{"formula": "Sc4CN3", "sg": "Pm-3m, No. 221", "xc": "DFT (PBE)", "remark": "doubtful: it includes the strain energy of another functional's geometry", "enthalpy of formation [eV/atom]": -1.5}
{"formula": "GeC", "sg": "Imm2", "xc": "PET-OMAD-S (machine-learned potential)", "remark": "doubtful: it includes the strain energy of another functional's geometry", "enthalpy of formation [eV/atom]": 0.9}
{"formula": "Zr2CN", "sg": "P4/mmm, No. 123", "xc": "PET-OMat-S (machine-learned potential)", "enthalpy of formation [eV/atom]": -1.4}
{"formula": "D022 TiAl3", "xc": "DFT (PBE)", "enthalpy of formation [eV/atom]": -0.4, "measured": "formation enthalpy -34 kcal/mol"}
{"formula": "H2CdSnO4", "sg": "Pm, No. 6", "xc": "MACE-MPA-0 (machine-learned potential)", "enthalpy of formation [eV/atom]": -1.4}
{"formula": "ScCu2", "sg": "I4/mmm, No. 139", "xc": "DFT (PBEsol)", "enthalpy of formation [eV/atom]": -0.2}
{"formula": "Pb3SeO6", "sg": "Cmcm, No. 63", "xc": "vdW-DF-C09", "remark": "doubtful: it includes the strain energy of another functional's geometry", "enthalpy of formation [eV/atom]": -0.9}
{"formula": "AgAlSSe", "sg": "Cc", "xc": "revPBE", "remark": "doubtful: it includes the strain energy of another functional's geometry", "enthalpy of formation [eV/atom]": -0.7}
{"formula": "InAlPSb", "sg": "P-4m2, No. 115", "xc": "r2SCAN meta-GGA", "enthalpy of formation [eV/atom]": -0.3}
{"formula": "Hf4AlN3", "sg": "P6_3/mmc, No. 194", "xc": "DFT (PBE)", "enthalpy of formation [eV/atom]": -1.5}
{"formula": "HfMoN2", "sg": "P-6, No. 174", "xc": "SevenNet-l3i5 (machine-learned potential)", "enthalpy of formation [eV/atom]": -1.0}
{"formula": "Pb2NbSnO6", "sg": "P4/mmm, No. 123", "xc": "SCAN", "remark": "doubtful: it includes the strain energy of another functional's geometry", "enthalpy of formation [eV/atom]": -1.8}
{"formula": "half-Heusler LiMgBi", "sg": "F-43m", "xc": "optB88-vdW", "enthalpy of formation [eV/atom]": -0.5}
{"formula": "CoCu", "sg": "Pmmn, No. 59", "xc": "DFT (PBEsol)", "enthalpy of formation [eV/atom]": 0.1}
{"formula": "SnCuO2", "sg": "P4mm, No. 99", "xc": "SCAN", "remark": "doubtful: it includes the strain energy of another functional's geometry", "enthalpy of formation [eV/atom]": -0.9}
{"formula": "In4Te2SeS", "case": "freestanding sheet", "xc": "SevenNet-0 (machine-learned potential)", "enthalpy of formation [eV/atom]": -0.4}